r2SCAN predicts that ordered Mg3Sb1.5As0.5 (Cm) (remark: doubtful: the cell and its end members may not have kept one structure) has a mixing enthalpy with respect to P-3m1 Mg3Sb2 and P-3m1 Mg3As2 of 16.83 meV/atom.